Calculated properties

With rev-vdW-DF2//r2SCAN+rVV10, we obtain for the reaction HfI4 → HfI3* + I* at a full inhibitor layer of trimethoxy(propyl)silane (bound by Si(nPr)(OMe)3 → SiC5H13O2* + CH2O* + ½ H2; 2.0 per nm²), less one molecule per cell, on clean (110) surface of tungsten (1.48 nm² of surface per supercell) (remark: not checked against measurements; its electronic state is in doubt; the reference layer relaxed to a lower form) a transition-state energy (relative to the separated reactants) of -3.79 eV, an activation barrier (from the adsorbed state) of 0.30 eV, a shift of the transition-state energy by the inhibitor (inhibited less uninhibited surface, each at its best site) of 0.91 eV and a reaction energy (from the separated reactants to the adsorbed products) of -3.79 eV.
Calculations on the reaction Hf(NMe2)4 → C8H23HfN4* + H* (by C-H scission; Hf(NMe2)4 = tetrakis(dimethylamido)hafnium) at a full inhibitor layer of iodoethane (bound by EtI → C2H4* + I* + ½ H2; 2.5 per nm²) on clean (0001) surface of ruthenium (1.57 nm² of surface per supercell) with r2SCAN+rVV10 (remark: not checked against measurements) yield a transition-state energy (relative to the separated reactants) of -0.20 eV, an activation barrier (from the adsorbed state) of 0.80 eV, a shift of the transition-state energy by the inhibitor (inhibited less uninhibited surface, each at its best site) of 3.37 eV and a reaction energy (from the separated reactants to the adsorbed products) of -0.44 eV.
Calculations on the reaction HfCl4 → HfCl3* + Cl* on a-Al2O3 with a surface OH coverage of 7.2 per nm² (1.11 nm² of surface per supercell) with r2SCAN+rVV10 (remark: this method missed its lab check on barriers; one patch of a glass that a learned potential made; other bonds change too; the slab has a lower form) yield a transition-state energy (relative to the separated reactants) of -2.42 eV.
Calculations on the reaction [C2H3O2]* + Hf(NO3)4 → NO3* + [C2H3O2]Hf(NO3)3 at a full inhibitor layer of acetic acid (bound by AcOH + OH* → C2H3O2* + H2O; 3.4 per nm²) on amorphous SiO2 with 4.1 OH per nm² (1.45 nm² cell) with optB88-vdW//r2SCAN+rVV10 (remark: not checked against measurements; an unconfirmed saddle; one patch of a glass that a learned potential made; the slab has a lower form) yield a transition-state energy (relative to the separated reactants) of 0.15 eV and an activation barrier (from the adsorbed state) of 1.74 eV.
Calculations on the reaction O-H* + Hf(MeCp)2Me(OMe) → O-Hf(MeCp)2Me* + MeOH (Hf(MeCp)2Me(OMe) = methoxo(methyl)bis(methylcyclopentadienyl)hafnium) at a full inhibitor layer of butanethiol (bound by BuSH + OH* → C4H9S* + H2O; 3.3 per nm²), less one molecule per cell, on a-HfO2 with a surface OH coverage of 6.7 per nm² (1.19 nm² of surface per supercell) with optB88-vdW//r2SCAN+rVV10 (remark: not checked against measurements; one patch of a glass that a learned potential made) yield a transition-state energy (relative to the separated reactants) of -0.72 eV, an activation barrier (from the adsorbed state) of 0.49 eV, a shift of the transition-state energy by the inhibitor (inhibited less uninhibited surface, each at its best site) of 0.05 eV, a reaction energy (from the separated reactants to the adsorbed products) of -0.89 eV and a reaction energy (from the separated reactants to the separated products) of -0.15 eV.
With rev-vdW-DF2//r2SCAN+rVV10, we obtain for the reaction [C5H7O2]* + Hf(MeCp)2Me2 → Me* + [C5H7O2]Hf(MeCp)2Me (Hf(MeCp)2Me2 = dimethylbis(methylcyclopentadienyl)hafnium) at a full inhibitor layer of acetylacetone (enol) (bound by Hacac + NH2* → C5H7O2* + NH3; 3.4 per nm²), less one molecule per cell, on amorphous Si3N4 surface with 4.3 NH2 nm⁻² and 4.3 NH nm⁻² (1.16 nm² of surface per supercell) (remark: not checked against measurements; from a constrained structure, not a true saddle; its edge-sharing tetrahedra may be unusually reactive; one patch of a glass that a learned potential made; the slab has a lower form) a transition-state energy (relative to the separated reactants) of 3.28 eV and an activation barrier (from the adsorbed state) of 4.09 eV.